| compound | space group | case | method | remark | result |
|---|---|---|---|---|---|
| amorphous 4:1:1 indium-gallium-zinc oxide | - | In atom (with a share of the trapped electrons; neighbours O at 2.08, 2.13, 2.27 and 2.44 Å; nearest metal In at 2.90 Å; 1.73 Å from the defect) at an O vacancy (charge 0; the missing O was bonded to 3 In; nearest metals In at 1.7 Å, In at 2.1 Å, In at 2.5 Å, In at 3.1 Å and In at 3.1 Å) | r2SCAN ΔSCF | not checked against measurements; a learned potential made the glass; it may ionize in a larger cell | indium 3d core-level binding energy minus its mean value in the film without defects -0.23 eV |
| amorphous Al2O3 on amorphous InGa3Zn2O8 | - | In atom (bonded to 5 O at 2.00 to 2.23 Å; 2.8 Å from the defect's centre; 1.6 Å into the amorphous InGa3Zn2O8 from the interface) at an O vacancy with added 2 H (charge +4; 0.4 Å into the amorphous Al2O3 from the interface) in a stack | PBEsol ΔSCF on HSE06 geometries | atoms' shifts narrowly missed their lab check; one small model of the interface; includes a wider rearrangement of the stack; an unsure alignment; the passivant doesn't stay bonded at the defect | In 3d core-level shift relative to the same atom in the defect-free structure 1.10 eV; ΔEB^initial(In 3d) vs. the same atom without the defect 1.21 eV; ΔEB^final(In 3d), screening term only, vs. the same atom without the defect -0.11 eV |
| amorphous In-Ga-Zn oxide (In:Ga:Zn = 2:1:3) | - | In atom (with a share of the trapped electrons; neighbours O at 2.16, 2.26, 2.33, 2.40 and 2.42 Å; nearest metal Zn at 2.77 Å; 3.04 Å from the defect) at interstitial H (charge -1; as a hydroxyl; nearest metals Zn at 2.2 Å, In at 2.4 Å, In at 2.6 Å, Zn at 2.7 Å and Zn at 2.8 Å) | HSE06 ΔSCF on r2SCAN geometries | not checked against measurements; a learned potential made the glass; it may ionize in a larger cell; metals trap two of the electrons, and in HSE06 such forms are almost never as stable as charge +1; without the cell's charged background, about 0.2 eV higher per unit of positive charge | indium 3d core-level binding energy minus its mean value in the film without defects -1.11 eV |
| a-InZnO (In:Zn = 5:1) | - | In atom (with a share of the trapped electrons; neighbours O at 2.19, 2.21, 2.22, 2.49 and 2.55 Å; nearest metal In at 2.81 Å; 3.54 Å from the defect) at interstitial H (charge -1; as a hydroxyl; nearest metals Zn at 2.4 Å, In at 2.6 Å, In at 2.9 Å, In at 3.0 Å and In at 3.0 Å) | r2SCAN ΔSCF | not checked against measurements; a learned potential made the glass; the structure isn't a minimum in HSE06; it may ionize in a larger cell; metals trap two of the electrons, and in HSE06 such forms are almost never as stable as charge +1; includes a lasting rearrangement of the glass; without the cell's charged background, about 0.2 eV higher per unit of positive charge | indium 3d core-level binding energy minus its mean value in the film without defects -0.27 eV |
| a-InGaO (In:Ga = 3:1) | - | In atom (neighbours O at 2.11, 2.14, 2.15, 2.20, 2.24 and 2.30 Å; nearest metal Ga at 2.96 Å; 3.69 Å from the defect) at interstitial H (charge +1; as a hydroxyl; nearest metals In at 2.7 Å, In at 2.7 Å, In at 2.8 Å, In at 2.9 Å and In at 3.0 Å) | r2SCAN ΔSCF | not checked against measurements; a learned potential made the glass; includes a lasting rearrangement of the glass; without the cell's charged background, about 0.2 eV higher per unit of positive charge | indium 3d core-level binding energy minus its mean value in the film without defects -0.20 eV |
| amorphous 10:1:1 indium-gallium-zinc oxide | - | In atom (neighbours O at 2.08, 2.09 and 2.16 Å; H at 1.73 Å; nearest metal In at 3.35 Å; 1.73 Å from the defect) at an O vacancy holding one H (charge +1; as H on metal; the missing O was bonded to 4 In; nearest metals In at 2.0 Å, In at 2.5 Å, In at 2.6 Å, In at 3.4 Å and In at 4.2 Å) | r2SCAN ΔSCF | not checked against measurements; a learned potential made the glass; without the cell's charged background, about 0.2 eV higher per unit of positive charge | indium 3d core-level binding energy minus its mean value in the film without defects 0.43 eV |
| amorphous In-Zn oxide (In:Zn = 2:1) | - | In atom (with a share of the trapped electrons; neighbours O at 2.10, 2.15 and 2.28 Å; H at 1.95 Å; nearest metal In at 2.89 Å; 1.83 Å from the defect) at an O vacancy with one H 3.3 Å away (charge -1; as H on metal; the missing O was bonded to 3 In and 1 Zn; the metals nearest to the vacant site are In at 1.8 Å, In at 1.9 Å, In at 2.0 Å, In at 3.4 Å and In at 3.5 Å) | r2SCAN ΔSCF | not checked against measurements; a learned potential made the glass; metals trap two of the electrons, and in HSE06 such forms are almost never as stable as charge +1; without the cell's charged background, about 0.2 eV higher per unit of positive charge | indium 3d core-level binding energy minus its mean value in the film without defects -0.02 eV |
| CuAu-I ordered InGaAs2 | P-4m2 | Te on As's site next to Zn on Ga's site, In and Ga in alternate (001) planes (the real alloy is mostly random), charge 0, atom: In with 3 As at 2.60 to 2.61 Å and 1 Te at 2.83 Å, 2.8 Å from the defect | r2SCAN ΔSCF | such values missed their lab check, which had only other elements; one k-point can split like atoms by about 0.3 eV | In 3d core-level shift relative to the perfect crystal 0.20 eV; initial-state term of ΔEB(In 3d) (defective minus perfect crystal) 0.20 eV; final-state contribution to the In 3d core-level shift relative to the perfect crystal 0.00 eV |
| amorphous 3:2:1 indium-gallium-zinc oxide | - | metal with a share of the trapped electrons at interstitial H (charge -1; with two electrons trapped on metals) | LAK ΔSCF on r2SCAN geometries | not checked against measurements; a learned potential made the glass; without the cell's charged background, about 0.2 eV higher per unit of positive charge; most sites may ionize in a larger cell; some sites include a lasting rearrangement of the glass; most sites are probably less stable than at charge +1 | ΔEB(In 3d) relative to the In average in the defect-free film (mean of 45 sites where the atom is In) -0.37 eV; In 3d CLS (min. of 45 In sites, site BE minus average In BE in the defect-free film) -0.93 eV; highest In 3d core-level shift among 45 In sites, relative to the mean In 3d binding energy of the defect-free film 0.09 eV; In 3d XPS binding-energy shift from the element's average in the defect-free film (mean over the 10 sites 3-fold coordinated by O) -0.42 eV; In 3d XPS binding-energy shift from the element's average in the defect-free film (mean over the 22 sites 4-fold coordinated by O) -0.34 eV; In 3d XPS binding-energy shift from the element's average in the defect-free film (mean over the 11 sites 5-fold coordinated by O) -0.40 eV |
| amorphous 1:3:2 indium-gallium-zinc oxide | - | In atom (with a share of the trapped electrons; neighbours O at 2.20, 2.23, 2.25 and 2.27 Å; nearest metal Ga at 2.69 Å; 4.38 Å from the defect) at interstitial H (charge -1; as a hydroxyl; nearest metals Ga at 2.4 Å, Ga at 2.7 Å, Ga at 2.7 Å, Zn at 2.7 Å and Zn at 2.7 Å) | r2SCAN ΔSCF | not checked against measurements; a learned potential made the glass; metals trap two of the electrons, and in HSE06 such forms are almost never as stable as charge +1; includes a lasting rearrangement of the glass; without the cell's charged background, about 0.2 eV higher per unit of positive charge | indium 3d core-level binding energy minus its mean value in the film without defects 0.03 eV |
| amorphous In-Ga oxide (In:Ga = 1:2) | - | metal with a share of the trapped electrons at an O vacancy holding one H (charge -1; with two electrons trapped on metals) | r2SCAN ΔSCF | not checked against measurements; a learned potential made the glass; without the cell's charged background, about 0.2 eV higher per unit of positive charge; some sites may ionize in a larger cell; some sites aren't minima in HSE06; some sites include a lasting rearrangement of the glass; most sites are probably less stable than at charge +1 | ΔEB(In 3d) relative to the In average in the defect-free film (mean of 28 sites where the atom is In) -0.49 eV; In 3d CLS (min. of 28 In sites, site BE minus average In BE in the defect-free film) -1.09 eV; highest In 3d core-level shift among 28 In sites, relative to the mean In 3d binding energy of the defect-free film 0.08 eV; In 3d XPS binding-energy shift from the element's average in the defect-free film (mean over the 5 sites 3-fold coordinated by O) -0.55 eV; In 3d XPS binding-energy shift from the element's average in the defect-free film (mean over the 13 sites 4-fold coordinated by O) -0.46 eV; In 3d XPS binding-energy shift from the element's average in the defect-free film (mean over the 6 sites 5-fold coordinated by O) -0.50 eV |
| m-HfO2 | - | C atom occupying an O lattice site next to an In atom occupying a Hf lattice site (C_O–In_Hf), charge +3, on the O site with 3 Hf at 2.04 to 2.14 Å, atom: In with 4 O at 2.03 to 2.36 Å and 1 C at 2.15 Å, part of the defect | PBEsol ΔSCF on r2SCAN geometries | such values missed their lab check, which had only other elements | ΔEB(In 3d) relative to In_Hf (q = -1) 0.92 eV |
| a-InZnO (In:Zn = 1:2) | - | In atom (with a share of the trapped electrons; neighbours O at 2.11, 2.25 and 2.30 Å; nearest metal Zn at 2.88 Å; 2.44 Å from the defect) at interstitial H (charge -1; as a hydroxyl; nearest metals Zn at 2.3 Å, In at 2.4 Å, Zn at 2.5 Å, Zn at 2.6 Å and In at 3.1 Å) | LAK ΔSCF on r2SCAN geometries | not checked against measurements; a learned potential made the glass; it may ionize in a larger cell; metals trap two of the electrons, and in HSE06 such forms are almost never as stable as charge +1; includes a lasting rearrangement of the glass; without the cell's charged background, about 0.2 eV higher per unit of positive charge | indium 3d core-level binding energy minus its mean value in the film without defects -0.48 eV |
| amorphous 1:3:6 indium-gallium-zinc oxide | - | In atom (neighbours O at 2.08, 2.10, 2.14, 2.27 and 2.36 Å; nearest metal Zn at 3.00 Å), quenched, defect-free, sample ID 6 | HSE06 ΔSCF on r2SCAN geometries | not checked against measurements; a learned potential made the glass | indium 3d core-level binding energy minus its mean value in the film without defects 0.44 eV |
| amorphous 3:1:1 indium-gallium-zinc oxide | - | In atom (neighbours O at 2.02, 2.08, 2.14 and 2.27 Å; nearest metal In at 3.11 Å; 3.53 Å from the defect) at an O vacancy (charge +2; the missing O was bonded to 2 In and 2 Zn; nearest metals In at 2.0 Å, In at 2.2 Å, Zn at 2.6 Å, Zn at 2.9 Å and Zn at 3.1 Å) | HSE06 ΔSCF on r2SCAN geometries | not checked against measurements; a learned potential made the glass; includes a lasting rearrangement of the glass; without the cell's charged background, about 0.2 eV higher per unit of positive charge | indium 3d core-level binding energy minus its mean value in the film without defects 1.04 eV |
| HfO2 on In3GaZn2O8 (both amorphous) | - | In atom (bonded to 4 O at 2.06 to 2.35 Å and 1 In at 2.82 Å; 2.0 Å from the defect's centre; 3.8 Å into the amorphous In3GaZn2O8 from the interface) at an O vacancy (charge 0; 4.0 Å into the amorphous In3GaZn2O8 from the interface) in a stack | HSE06 ΔSCF | atoms' shifts narrowly missed their lab check; one small model of the interface; includes a wider rearrangement of the stack; atoms move off their sites; the defect has rebonded away from its first site | ΔEB(In 3d) referenced to the average line position inside the a-In3GaZn2O8 layer without the defect -0.14 eV |